Simulation summary

Task: estimate the r2SCAN result for Mn2CaAs2 [P-3m1, no. 164].
Answer: mean on site force constant (Ca) 68 N/m, mean on site force constant (Mn) 101 N/m and mean on site force constant (As) 124 N/m

Task: estimate the r2SCAN result for AlMo2C [R3m, no. 160].
Answer: plasma energy (a) 5.8 eV and plasma energy (c) 3.3 eV